First-principles data

With HSE06 + one-dimensional multiphonon theory, we obtain for rhenium on the gallium site (Re_{Ga}) in indium gallium zinc oxide (#10) (with its cations ordered, net spin 1 μB at charge +3 and 2 μB at charge +2) (remark: other routes probably dominate; depends on where the coupling is taken; such values missed their lab check badly, and real capture can be far faster) a direct multiphonon electron capture cross-section at 300 K, charge state +3 of 5.9e-18 cm², a direct multiphonon electron capture cross-section at 150 K, charge state +3 of 4.3e-18 cm², a direct multiphonon electron capture cross-section at 450 K, charge state +3 of 9.4e-18 cm², a direct multiphonon rate coefficient for electron capture at T = 300 K into the defect with initial charge q = +3 of 1.4e-10 cm³/s and an activation energy of the electron capture cross-section near 300 K, charge state +3 of 0.03 eV. Calculations on the N_Se–V_Se complex with the vacancy across the layer in free-standing monolayer 2H-WSe2 with dielectric-dependent range-separated hybrid r2SCAN (remark: such values missed their lab check) yield a (0/+) charge transition level above the VBM of 0.90 eV, a donor ionization energy (0/+) of 1.68 eV, a (+1/0) charge transition level relative to the vacuum level of -4.87 eV, an acceptor ionization energy (-/0) of 1.82 eV, a (-/0) charge transition level below the CBM of 0.75 eV and a (0/-1) charge transition level relative to the vacuum level of -3.94 eV. Calculations on the reaction SiCl4(g) → SiCl3* + Cl* (dissociative adsorption) at two neighbouring atoms of a step's edge (bare Si and bare Si) on otherwise H-covered 4H-SiC(000-1) with bilayer steps (2.62 nm² cell) with r2SCAN+rVV10 (remark: this method missed its lab check on barriers; a spin crossing wasn't calculated; a structure isn't fully relaxed; its electronic state is in doubt) yield an apparent barrier referenced to separated reactants of 0.09 eV. With ωB97X-D3(BJ), we obtain for the gas-phase abstraction Al(CH3CH(CH3)O)(CH3)2 + OH → Al(CH3C(CH3)O)(CH3)2 + H2O a Hirshfeld stockholder charge on the first product's aluminum atom of 0.62 e, a length of the newly formed O–H bond in the second product of 0.96 Å, a Mayer bond order of the new O-H bond in the second product of 1.00 and an O Hirshfeld charge (product 2) of -0.33 e. Calculations on yttrium on the hafnium site (Y_{Hf}) in ordered Hf0.5Zr0.5O2 (#4) (an ordered alloy, with the pure elements as reservoirs) with HSE06 (remark: a hybrid suits this metal reservoir poorly; not checked against measurements) yield a ΔHf (EF = E_VBM + Eg/2) of 0.61 eV, a favoured charge state with the Fermi energy at the middle of the band gap of -1 e, a charge-state +1 formation energy (EF at the VB maximum) of 1.85 eV and a charge-state -1 formation energy (EF at the VB maximum) of 3.48 eV. Calculations on an In atom (bonded to 6 O at 2.04 to 2.49 Å) in amorphous In-Ga-Zn oxide (In:Ga:Zn = 3:2:1) (defect-free, quenched sample 1) with HSE06 on r2SCAN geometries (remark: such values missed their lab check, which had only other elements; a learned potential made the glass) yield a ¹¹⁵In NQCC (C_Q) of -374 MHz. Calculations on aqueous-phase scission of the silicon–oxygen bond in Si(OSiH3)2Cl-OSiH3 (a molecular model for SiO2) by the HF2⁻ ion (3 further explicit waters, etchant at 1 mol/L, associative path) with ωB97M-V/SMD//B3LYP-D4 (remark: this method missed its lab check) yield a ΔG‡ component at 25 °C from the electronic energy in vacuum of -67.3 kJ mol⁻¹, a continuum solvation contribution to the Gibbs energy of activation at 25 °C of 42.4 kJ mol⁻¹, a ZPE part of the Gibbs barrier (25 °C) of 10.5 kJ mol⁻¹, a thermal enthalpy contribution to the Gibbs free energy of activation at 25 °C of 1.7 kJ mol⁻¹ and a -TΔS term in the Gibbs free energy barrier at 25 °C of 57.1 kJ mol⁻¹. With rev-vdW-DF2//r2SCAN+rVV10, we obtain for the reaction H2 → H* + H* (dissociative adsorption) on clean W(110) (1.13 nm² cell) (remark: not checked against measurements) an E_ads of the unreacted molecule (negative = bound) of -0.42 eV and a reaction energy relative to the separated reactants of -1.44 eV. Calculations on AuCu3-type YIn3 with HSE06 (remark: not checked against measurements) yield a resistivity–mean free path product, constant-λ approximation of 11.2 ×10⁻¹⁶ Ω m². Calculations on the gas-phase reaction SiF4(NMe3) → SiF4 + NMe3 with a collision-limit estimate on r2SCAN-D4//PBE0-D3(BJ) (remark: not checked against measurements) yield a common logarithm of an upper bound on the high-pressure-limit rate constant in s⁻¹ at 200 °C of 12.8. Calculations on the gas-phase dissociation PF5⁺ (in loosely held pieces) → PF4⁺ + F with ωB97M-V//ωB97X-D3(BJ) (remark: not checked against measurements) yield a reaction energy for dissociation at 0 K of 0.11 eV. Calculations on the reaction Mo(cht)(CO)3 → Mo(cht)(CO)2* + CO (Mo(cht)(CO)3 = tricarbonyl(cycloheptatriene)molybdenum) at a full inhibitor layer of bis(dimethylamino)dimethylsilane (bound by SiMe2(NMe2)2 + H* → SiC4H12N* + C2H7N; 2.1 per nm²), less one molecule per cell, on a-SiO2 (4.1 OH/nm²) (1.45 nm² cell, gas at 10 Pa) with transition-state theory on optB88-vdW//r2SCAN+rVV10 (remark: not checked against measurements; one patch of a glass that a learned potential made; the reference layer relaxed to a lower form; the separated products may be too high; the slab has a lower form; with estimated vibrations) yield an Ea for desorption of the gaseous product (Arrhenius, 250 °C) of 0.48 eV and a base-10 logarithm of the product desorption rate constant in s⁻¹ at 250 °C of 8.9. Calculations on germanium on the zirconium site (Ge_{Zr}) in baddeleyite (zirconium oxide) (charge -1, spin 1/2, about C1 symmetry, nucleus: Zr with 7 O at 2.04 to 2.28 Å, 3.65 Å from the atom with the most spin) with HSE06 (remark: this charge is never the stable one) yield a quadrupolar coupling constant of ⁹¹Zr of -21.9 MHz, an asymmetry of the EFG tensor of 0.45, a Voronoi spin population of the atom of 0.011 electrons, a s-orbital spin population in the atom's PAW sphere of 0.002 electrons, a p-orbital spin population in the atom's PAW sphere of 0.001 electrons and an atomic d spin population ρd (PAW sphere) of 0.009 electrons. Calculations on splitting of chemisorbed CH3CCHCCH2 into adsorbed CH2CCHCCH2 and a hydrogen adatom on Al-terminated RuAl(100) with optB88-vdW//rev-vdW-DF2 (remark: the same calculation in rev-vdW-DF2 missed its lab check) yield an activation energy (Ea) relative to the adsorbed reactant state of 1.38 eV. Calculations on the reaction O-H* + O-ZnEt* → (O)2Zn* + C2H6 (later ligand exchange; following O-H* + ZnEt2 → O-ZnEt* + C2H6; the grafted Zn is bonded to one O and one OH of the surface) on hydroxylated monoclinic HfO2(-111) with 2.3 terminal and 2.3 bridging OH/nm² (1.31 nm² cell) with transition-state theory on HSE06-D3(BJ)//r2SCAN+rVV10 (remark: r2SCAN+rVV10 missed its lab check on barriers) yield a log10(k/s⁻¹) at 100 °C of -10.4, a log10(k/s⁻¹) at 200 °C of -5.6, a log10(k/s⁻¹) at 300 °C of -2.5 and a log10(k/s⁻¹) at 400 °C of -0.2. With ωB97M-V//ωB97X-D3(BJ), we obtain for the gas-phase dissociation AlMe(NMe2)⁺ → AlMe + NMe2⁺ (remark: not checked against measurements; a ground state's spin is unsure; the ion is taken intact, though it has a lower isomer) a reaction energy for dissociation at 0 K of 4.93 eV. With RPBE on rescaled rev-vdW-DF2 geometries, we obtain for Ru substituting for one Si atom at a depth of 4.9 Å in Ni/Si-terminated NiSi(111) (axes b < a < c) (remark: the same calculation in rev-vdW-DF2 missed its lab check on pure metals) a Ru-for-Si substitution energy vs. solid ruthenium and silicon of 2.26 eV. Calculations on an O vacancy with added Cl near the interface of amorphous SiO2 on amorphous InGaZnO4 (model 2) (3.2 Å into the amorphous InGaZnO4 from interface 1) with r2SCAN (remark: one site in one model; a nearby site is lower; a lower state of another sort isn't counted; a lower structure may be missing; not checked against measurements) yield an E_reaction (passivation, Cl2 reservoir) at EF = E_midgap of amorphous InGaZnO4, negative for exothermic of -1.97 eV and a reaction energy of passivation by HCl with release of 1/2 H2, Fermi level at midgap of amorphous InGaZnO4 (negative = exothermic) of -1.00 eV. With LAK on r2SCAN+rVV10 geometries, we obtain for Nb-doped 2H-MoS2 (P63/mmc, 12.5% of Mo sites substituted, 2.3×10²¹ cm⁻³) (bulk layered crystal, periodic array of neutral dopants, at the undoped r2SCAN+rVV10 lattice, no spin-orbit coupling) (remark: not checked against measurements) a VBM position above EF in the charged, jellium-compensated undoped cell with the same hole count of 0.716 eV. Calculations on an O atom (neighbours Ga at 2.01 Å (which has 5 O), In at 2.20 Å (5 O), In at 2.20 Å (5 O), In at 2.27 Å (5 O)) in amorphous In-Ga-Zn oxide (In:Ga:Zn = 3:1:1) (defect-free, quenched sample 3, 1 eV broadening, energy scale calibrated to ZnO's measured peak) with LAK with a full core hole on r2SCAN geometries (remark: such values missed their lab check; a learned potential made the glass) yield a rising-edge energy at 0.25 Mb in the O K-edge absorption spectrum of 531.69 eV, an E_centroid (O K-edge XAS, 528–548 eV) of 538.51 eV, a position of the 1st of 3 absorption peaks at the O K edge of 533.1 eV, an O K-edge photoabsorption peak location (no. 2 of 3) of 539.1 eV and a position of the 3rd of 3 oxygen K-edge X-ray absorption peaks of 544.1 eV. With HSE06 on r2SCAN geometries, we obtain for an O atom (bonded to 1 In and 2 Ga; 3.34 Å from the defect) at interstitial H (charge -1; as a hydroxyl; nearest metals Ga at 2.3 Å, Ga at 2.8 Å, In at 2.9 Å, Zn at 2.9 Å and In at 3.3 Å) in a-InGaZnO (In:Ga:Zn = 2:2:1) (remark: such values missed their lab check; a learned potential made the glass; metals trap two of the electrons, and in HSE06 such forms are almost never as stable as charge +1; includes a lasting rearrangement of the glass) a ¹⁷O QCC (C_Q) of 5.19 MHz. With scalar-relativistic r2SCAN, we obtain for the Ti–As pair (neutral atoms, isolated) (lowest electronic state found, spin-unrestricted) an expectation value of the S² operator with the atoms 1.2 Å apart of 3.76, an expectation value of the S² operator with the atoms 1.3 Å apart of 3.76, an expectation value of the S² operator with the atoms 1.4 Å apart of 3.76, an expectation value of the S² operator with the atoms 1.5 Å apart of 3.76, an expectation value of the S² operator with the atoms 1.6 Å apart of 3.77 and an expectation value of the S² operator with the atoms 1.8 Å apart of 0.77. With PBEsol, we obtain for Hf0.5Zr0.5O2:Gd,Ta (3.12 and 3.12 cat%, respectively) in the monoclinic P21/c phase (stress-free, one quasi-random Hf15Zr15GdTaO64 cell) (remark: not checked against measurements) a minimum pseudocubic lattice parameter of 5.119 Å, an intermediate edge length of the pseudocubic cell of 5.201 Å and a longest pseudocubic lattice constant of 5.286 Å. With ωB97M-V//ωB97X-D3(BJ), we obtain for the gas-phase dissociative electron attachment e⁻ + ZnMe(iPr) → ZnMe⁻ + iPr (remark: not checked against measurements) a 0 K thermochemical limit for the reaction of 1.84 eV. Calculations on CH2CHCHC(a) → CHCHCHC(a) + H(a) on the Si-terminated (112) face of the tetragonal polymorph of WSi2 with harmonic transition-state theory on rev-vdW-DF2 (remark: this method missed its lab check on barriers) yield a log10(k_rev/s⁻¹) at 300 °C, per site at unit coverages of 3.5. Calculations on arsenic on the tin site (As_{Sn}) in rutile stannic oxide (charge +1) with r2SCAN (remark: such values missed their lab check) yield a mean O 1s BE shift vs. defect-free bulk in the initial-state approximation (2 atoms 1.9 Å from the defect centre, lower-valued of 2 groups at this distance) of 0.74 eV, an initial-state O 1s core-level binding energy shift relative to the pristine crystal, averaged over 4 atoms at 1.9 Å from the defect center (higher value of 2 inequivalent site types at that distance) of 0.86 eV and a ΔEB(O 1s) relative to the perfect crystal (initial state, mean of 4 atoms 3.6 Å from the defect centre) of 0.29 eV. With HSE06 ΔSCF, we obtain for an Al atom (bonded to 4 O at 1.73 to 1.85 Å; 2.0 Å from the defect's centre; 1.4 Å into the amorphous Al2O3 from the interface) at an O vacancy (charge +2; 0.5 Å into the amorphous Al2O3 from the interface) in a stack of amorphous HfO2 on amorphous Al2O3 (remark: atoms' shifts narrowly missed their lab check; one small model of the interface; includes a wider rearrangement of the stack; the frozen core made Al's shifts 12% off in test molecules) a ΔBE(Al 2p) vs. the interior mean of defect-free amorphous Al2O3 of 0.89 eV. Calculations on an In atom (neighbours O at 2.09, 2.13, 2.19, 2.20, 2.23 and 2.29 Å; nearest metal Zn at 2.99 Å; 5.05 Å from the defect) at an O vacancy (charge +1; the missing O was bonded to 1 Ga and 2 Zn; nearest metals Ga at 1.9 Å, Zn at 2.1 Å, Zn at 2.5 Å, Zn at 3.2 Å and Ga at 3.3 Å) in a-InGaZnO (In:Ga:Zn = 1:1:2) with HSE06 on r2SCAN geometries (remark: a learned potential made the glass; this form is never the stable one in HSE06) yield a s-orbital spin population in the atom's PAW sphere of 0.003 electrons, a p-orbital spin population in the atom's PAW sphere of 0.002 electrons and a spin-up minus spin-down d occupation in the atom's PAW sphere of 0.001 electrons. Calculations on a Ni atom (bonded to 2 O and 2 N) of gaseous bis(1-dimethylamino-2-propoxo)nickel (Ni(dmap)2) (isolated molecule) with r2SCAN+rVV10 yield a bond length d(Ni-O) of 1.83 Å and a bond length d(Ni-N) of 1.92 Å. Calculations on the Sc–Fe pair (neutral atoms, isolated) (lowest electronic state found) with scalar-relativistic r2SCAN yield an E_HOMO at R = 1.1 Å of -3.04 eV, an E_HOMO at R = 1.2 Å of -3.04 eV, an E_HOMO at R = 1.3 Å of -3.12 eV, an E_HOMO at R = 1.4 Å of -3.26 eV, an E_HOMO at R = 1.5 Å of -3.17 eV and an E_HOMO at R = 1.6 Å of -3.71 eV. With transition-state theory on r2SCAN+rVV10, we obtain for the reaction O-H* + HfCp2Me2 → O-Hf(C5H5)Me2* + CpH (HfCp2Me2 = bis(cyclopentadienyl)dimethylhafnium) on H/O/TiN(111) with a full O layer on the next-layer N sites and an H:O ratio of 1:3, H sitting on O (0.93 nm² cell, gas at 10 Pa) (remark: this method missed its lab check on sticking probabilities; a lower path may exist; a structure isn't fully relaxed; crowded by its periodic images; the path was followed in a higher electronic state; the saddle may be that of another motion; with estimated vibrations) a log10 of the net rate per site in s⁻¹ at 150 °C, ignoring competing reactions of -11.0, a log10 of the net rate per site in s⁻¹ at 250 °C, ignoring competing reactions of -9.2, a log10 of the net rate per site in s⁻¹ at 350 °C, ignoring competing reactions of -7.9 and a log10 of the net rate per site in s⁻¹ at 450 °C, ignoring competing reactions of -7.0. Calculations on an O atom (neighbours Ga at 1.88 Å (which has 5 O), Ga at 1.91 Å (6 O), Ga at 1.94 Å (4 O); 2.69 Å from the defect) at an O vacancy (charge +1; the missing O was bonded to 3 Ga; nearest metals Ga at 1.7 Å, Ga at 1.7 Å, Ga at 2.5 Å, Ga at 3.1 Å and Ga at 3.1 Å) in amorphous-phase Ga2O3 with HSE06 on r2SCAN geometries (remark: not checked against measurements; a learned potential made the glass; this form is never the stable one in HSE06) yield a Fermi contact coupling A_iso of ¹⁷O of -110 MHz, a smallest-magnitude ¹⁷O A-tensor principal component of -91.0 MHz, a ¹⁷O hyperfine coupling Ayy (intermediate-magnitude principal value) of -92.0 MHz and a ¹⁷O hyperfine principal value (largest in magnitude) of -148 MHz.